## In5P3AsSb (Cm)
PET-MAD-S 1.6 (machine-learned potential) results
remark: without LO-TO splitting
highest phonon wavenumber at q = 0 (without LO–TO splitting): 321 1/cm

## cubic MgPtNiAl (F4̄3m, No. 216)
PET-OMat-S (machine-learned potential) results
G_VRH: 32.22 GPa
Hill Young's modulus E_H: 89.75 GPa
C11: 147.7 GPa
C12: 135.3 GPa
C44: 80.25 GPa
polycrystalline Poisson's ratio ν (Hill average): 0.393

## triclinic Sc₃CuO₆ (P1̄, No. 2), +1.5% isotropic strain within the (010) plane
GGA-PBEsol results
V/N: 10.9 Å³/atom

## rhombohedral GaAl₂BP₄ (R3m, No. 160)
r²SCAN results
min. optical phonon freq. at Γ (imag. as negative): 80.61 1/cm

## tetragonal SrMg₂H₆ (P4/mmm, No. 123), at a pressure of 8 GPa
N12 results
static dielectric constant: 8.5

## MnNi3 (R-3m)
PBEsol+DMFT results
computed bandgap energy: 0.00 eV
measured: MnNi3 (ordered fcc, Pm-3m): band gap = 0 eV (metallic, no gap)

## orthorhombic TiNb₂Al₉ (Fmmm, No. 69), at a pressure of 5 GPa
GGA-PBEsol results
min. optical phonon freq. at Γ (imag. as negative): 131.6 1/cm

## monoclinic CoAgTe₄ (P2/m, No. 10)
LDA results
formation energy from the elements: -0.07 eV/atom

## tetragonal In₂Ga₂AlP₅ (I4̄m2, No. 119)
HSE06 results
computed min. direct gap: 2.231 eV

## tetragonal Sr₄BiTe₂Br (I4/mmm, No. 139)
GAM results
V/N: 40.0 Å³/atom

## tetragonal CuHg₂AlS₄ (I4̄2m, No. 121)
SOGGA11-X results
computed min. direct gap: 3.409 eV

## tetragonal Ba₂InO₃Br (P4/nmm, No. 129)
r2SCAN+D3(BJ) results
static dielectric constant: 18.8

## monoclinic Cd₃Zn₂SeSTe₃ (Cm, No. 8)
PET-MAD-S 1.6 (machine-learned potential) results
G_VRH: 17.99 GPa
Hill Young's modulus E_H: 47.73 GPa
polycrystalline Poisson's ratio ν (Hill average): 0.327
polycrystalline longitudinal elastic wave velocity v_l: 3.558 km/s
aggregate shear-wave velocity V_S: 1.804 km/s
θ_D^el: 196.2 K

## tetragonal Ba₂Cu (I4/mmm, No. 139)
HSE06 results
V/N: 41.8 Å³/atom

## tetragonal LiAgAl₂Se₄ (I4̄, No. 82)
GGA-PBEsol results
incompressibility: 49 GPa

## tetragonal InB₃N₄ (P4̄m2, No. 115)
RPA@r2SCAN results
formation energy from the elements: -0.52 eV/atom

## rhombohedral MgCd₂ZnTe₄ (R3m, No. 160)
GGA-PBEsol results
remark: without LO-TO splitting
highest phonon wavenumber at q = 0 (without LO–TO splitting): 267 1/cm

## orthorhombic Nb₂Mo (Cmcm, No. 63)
MACE-MPA-0 (machine-learned potential) results
min. optical phonon freq. at Γ (imag. as negative): 127.4 1/cm

## trigonal CdZn₅S₄Se₂ (P3m1, No. 156)
r2SCAN+D4 results
V/N: 21.2 Å³/atom

## tetragonal ZrRh₂Ag (P4/mmm, No. 123)
PET-OMat-S (machine-learned potential) results
V/N: 16.3 Å³/atom

## Cd2Zn3Te5 (I-4m2)
GGA-PBEsol results
min. optical phonon freq. at Γ (imag. as negative): 31.99 1/cm

## rhombohedral Sc₂PbHfO₆ (R3, No. 146)
GGA-PBEsol results
remark: without LO-TO splitting
highest phonon wavenumber at q = 0 (without LO–TO splitting): 661 1/cm

## trigonal Ga₃Al₃As₂Sb₄ (P3m1, No. 156)
GGA-PBEsol results
formation energy from the elements: -0.14 eV/atom

## monoclinic Li₂LuBiTe₄ (P2/m, No. 10)
AM05 results
hole conductivity effective mass (directional harmonic mean): 0.267 m_e